SnLa12Ge5 in Immm was studied in r2SCAN, where its E_form equals -0.69 eV/atom. Within r2SCAN, Sn2Co3Hf2 in R3m is found to have a density of states at the Fermi energy of 0.55 per eV per atom. Within r2SCAN, PdZrGe in P21/m is found to have a Ge 4p PDOS per atom integrated over occupied states of 3.1 and a DOS-weighted average of E − E_F over occupied Ge 4p states of -3.46 eV. Within r2SCAN, Y3Pd4Zn7 in C2/m is found to have a plasma energy of 4.02 eV, a √⟨v_F²⟩ of 5.02 ×10⁵ m/s, a product of electrical resistivity ρ and carrier mean free path λ of 16.3 ×10⁻¹⁶ Ω m², a min. plasma freq. of 3.38 eV, a ħω_p (max) of 5.04 eV and a resistivity × MFP along the best axis of 10.8 ×10⁻¹⁶ Ω m². Co2FeMgC in C2/m was studied in r2SCAN, where its mean atomic volume equals 11.3 Å^3/atom. Within r2SCAN+rVV10, InBa3P in C2/m is found to have an E_form of -0.82 eV/atom. Within HSE06, ZrU2Tl2Se6 in C2/m is found to have a calculated band gap of 0.44 eV. PdSeO4 in C2/c was studied in r2SCAN+SOC, where its r²SCAN energy gap with spin-orbit interaction equals 1.62 eV. MoOSeCl7 in P-1 was studied in r2SCAN+U+rVV10, where its absolute value of the nuclear quadrupole coupling constant of oxygen equals 1.42 MHz, its highest O NQR frequency equals 0.415 MHz, its EFG V_zz (Se) equals -16.3 ×10²¹ V/m² and its EFG asymmetry (Se) equals 0.06. Ca3NCl3 in P21/m was studied in r2SCAN, where its energy separation between the two highest valence bands equals 0.00 eV. VRh2Ir in Amm2 was studied in r2SCAN, where its shortest Rh–Rh distance equals 2.65 Å, its shortest V–Ir bond length equals 2.65 Å and its shortest V–Rh bond length equals 2.65 Å. Within r2SCAN, Th5CeN6 in C2/m is found to have a shortest Th–N bond length of 2.55 Å and a shortest Ce–N bond length of 2.61 Å. Bi4Ni3Zr3 in I-43d was studied in r2SCAN, where its B_0 equals 114 GPa. LaAg2Cl5 in C2/c was studied in r2SCAN+SOC, where its spin splitting of the valence band equals 0.00 meV, its linear spin-splitting coefficient for holes equals 0.00 eV Å, its energy separation of the spin-split conduction bands equals 0.00 meV and its conduction-band spin-splitting coefficient α equals 0.00 eV Å. AmPuRa2O6 in Fm-3m was studied in r2SCAN, where its E_form equals -3.13 eV/atom. In the lab, Mg2SiO4 (forsterite) shows a refractive index of 1.67 (at 589 nm, single value for birefringent crystal). In the lab, Mg2SiO4 (forsterite, Pnma) shows a size of the birefringence of 0.035 (at 589 nm, gamma minus alpha). dimagnesium silicate in Cmc21 was studied in r2SCAN shifted to the HSE06 gap, where its static index of refraction (electronic only) equals 1.72, its clamped-ion dielectric permittivity ε(∞) equals 2.95, its n(589 nm) equals 1.73, its long-wavelength Δn equals 0.024, its Δn at 589 nm equals 0.024 and its Abbe value equals 83.